Simulation summary

crystal; symmetry; case; method; remark; result
CuBiO2; P21/m; -1.5% biaxial strain in the (001) plane; GGA-PBEsol; doubtful; "average high-frequency dielectric constant 7.450; long-wavelength index of refraction (isotropic average) 2.730"
Cu3Ni5Sn4Zr4; P-43m; -; r²SCAN; -; average volume per atom 15.7 Å3/atom
Au6PdTi; C2/m; -; EAM (force field); -; compression modulus 157 GPa
Sn2Te6Ti; R-3; ordered R-3 structure with 33% unlike-atom pairs; MS-B86bl; doubtful: it includes the strain energy of another functional's geometry; relative energy vs. the R-3 ordering with 67% heteroatomic pairs -3.126 meV atom⁻¹
Cs3NaSe4; Immm; on the lattice of Cs3NaTe4; AM05; -; CBM effective mass 0.55 m₀
CaZrSiGeO7; P1; -2.4% biaxial strain in the (001) plane; HSE; -; "maximum first-shell bond length around calcium 2.643 Å; strain component in the direction normal to (001) 1.999 %"
ReTi2S2Se4; P3m1; -; r²SCAN+rVV10; -; D(E) averaged from about 0.2 eV below to about 0.2 eV above E_F 0.404 states/eV per atom
rocksalt cadmium oxide; -; -; optB86b-vdW; -; "D(E) averaged from about 0.2 eV below to about 0.2 eV above E_F 0.255 states/eV per atom; average v_F 2.187 10⁵ m/s"
Cd3SeTe3Zn; P3m1; -; GGA-PBEsol; without LO-TO splitting; highest Γ-point phonon frequency 191 1/cm
1T-NiTe2; P-3m1; -; HSE; -; "D(E) averaged from about 0.2 eV below to about 0.2 eV above E_F 0.440 states/eV per atom; average v_F 6.039 10⁵ m/s"
AuRh8; I4/mmm; (001) in-plane biaxial strain of -2%; GGA-PBEsol; -; average volume per atom 13.7 Å3/atom
C3Nb2W2; C2/m; -; BLYP; -; D(E) averaged from about 0.2 eV below to about 0.2 eV above E_F 0.386 states/eV per atom
Ta3NbRu3Co; Amm2; +4.5% shear strain between [100] and [001]; PET-OMat-S (machine-learned potential); -; "strain-induced change in total energy 5.058 meV atom⁻¹; shear stress τ 2.264 GPa"
C10H4Cl2N2S; P-1; at 3 GPa; HSE06+D3; -; computed smallest direct gap 2.019 eV
BN3Zr4; Pm-3m; external pressure of 4 GPa; r²SCAN+SOC; -; D(E) averaged from about 0.2 eV below to about 0.2 eV above E_F 0.296 states/eV per atom
C7H12Cl6N6O6; C2; external pressure of 3 GPa; HSE06+D3(BJ); -; lowest zone-center optical phonon frequency (negative if imaginary) 54.45 1/cm
Ir4W; I4/m; -; SevenNet-l3i5 (machine-learned potential); -; average volume per atom 14.8 Å3/atom
Ag2CdGa2S8Zn3; P1; +3% uniaxial strain parallel to [010]; r²SCAN; -; "maximum first-shell bond length around cadmium 2.548 Å; ⟨ε_⊥⟩ -0.956 %"
alpha-ThSi2-type lanthanum disilicide; I4_1/amd; -; HSE; -; D(E) averaged from about 0.2 eV below to about 0.2 eV above E_F 0.333 states/eV per atom
Ra2SrAl2As4; C2/m; -; PET-MAD-S 1.6 (machine-learned potential); -; lowest zone-center optical phonon frequency (negative if imaginary) 38.76 1/cm
HgMg3S5Zn; R3m; (11-20) in-plane biaxial strain of +1.5%; HSE; -; "computed smallest direct gap 2.139 eV; strain-induced change in total energy 3.134 meV atom⁻¹; average in-plane stress (tensile positive) 1.528 GPa"
SnBrI; Pnma; +1.5% biaxial strain in the (001) plane; LAK; -; reciprocal of the direction-averaged inverse hole effective mass 0.618 m₀
Ga2Se2Te; I4_1md; (100) in-plane biaxial strain of -1%; HSE; -; "computed smallest direct gap 2.691 eV; reciprocal of the direction-averaged inverse hole effective mass 0.492 m₀; strain-induced change in total energy 0.968 meV atom⁻¹; average in-plane stress (tensile positive) -0.588 GPa"
AgCuHf2K2Se6; Amm2; constrained to the K2CuAgHf2S6 lattice; GGA-PBEsol; -; "strong-absorption edge at α = 10 × 10⁴ cm⁻¹ 1.754 eV; spectral reflectance at 589 nm 38.30 %; index of refraction at 589 nm 3.944; absorption index k at 589 nm 1.062; index of refraction at 193 nm 1.936; absorption index k at 193 nm 1.713"